Calculations on the (0 1 0) monoclinic SrMnZrN₃ surface [P2₁/m, no. 11] (film 9.9 angstroms in thickness) with HISS yield a largest atomic spin magnetic moment of 2.780 μ_B.
With r2SCAN+D3(BJ)-ATM, we obtain for Si at the C position (Si_C) in hexagonal YScCS [P6₃mc, no. 186] (site fraction 1/8) a substitutional energy of 1.54 eV.
With MS0, we obtain for Mn2Ga2Se5 [P-3m1] (remark: not the ground state; doubtful: it includes the strain energy of another functional's geometry) a formation energy from the elements of -0.63 eV/atom.
Calculations on the (1 1 0) monoclinic Sn₅Te₆ surface [C2/m, no. 12] (film 18.6 angstroms in thickness) with PBEsol yield a theoretical bandgap of 0.00 eV.
Calculations on a neutral Al-on-Ge antisite (Al_Ge) in orthorhombic Ni₄AlGe [Pmc2₁, no. 26] (24-site supercell) with HISS yield an average DOS within approximately ±0.4 eV of the Fermi level of 0.299 states/eV per atom.
With r2SCAN+D3(BJ)-ATM, we obtain for O at the N position (O_N) (site 6 of 8) in monoclinic Zn₃Al₂Si₃N₈ [Pm, no. 6] (site fraction 1/16) a substitutional energy of -0.79 eV.
Calculations on orthorhombic BaCu₃O₄ [Cmmm, no. 65] with r²SCAN (remark: doubtful) yield a net spin moment of 0.12 μB/atom.
With r²SCAN, we obtain for a neutral missing Al atom (V_Al) in orthorhombic In₂GaAlN₄ [Amm2, no. 38] (32-site supercell) (remark: doubtful: the cell, or its vacuum, may be too small for this result) a total spin magnetic moment of the cell of 1 μ_B and a largest atomic spin magnetic moment of 0.334 μ_B.
With LDA, we obtain for Na substituting for Nb in rock-salt NbC [Fm-3m] (1 in 16) an average DOS within approximately ±0.4 eV of the Fermi level of 0.361 states/eV per atom.
Calculations on an isolated sheet of orthorhombic astatine (At) [Cmce, no. 64] (3L) with r2SCAN+D3(BJ) yield an ionization potential of 5.82 eV.
Calculations on the (11-20) trigonal InGaP₂ surface [P3m1, no. 156] (film 4.0 angstroms in thickness) with r²SCAN yield a mean nearest-neighbour distance of 2.338 Å, a slab thickness between the outermost nuclei of 2.600 Å and a smallest interatomic separation of 2.286 Å.
With rVV10, we obtain for orthorhombic UO₂Br [Cmcm, no. 63] a net spin moment of 0.25 μB/atom.